Simulation summary

compound & symmetry & case & method & result \\
\hline
Co₂NiSi₆ & P-3m1, no. 164 & +2.4% biaxial strain in the (11-20) plane, other dimensions held & MACE-MPA-0 (machine-learned potential) & energy difference ΔE with respect to the unstrained lattice 18.22 meV atom⁻¹; average in-plane stress (tensile positive) 8.518 GPa \\
TiSnS4 & - & sheet, -3% biaxial strain in its plane & MACE-MPA-0 (machine-learned potential) & energy difference ΔE with respect to the unstrained lattice 18.43 meV atom⁻¹; average in-plane stress (tensile positive) -2.850 N/m \\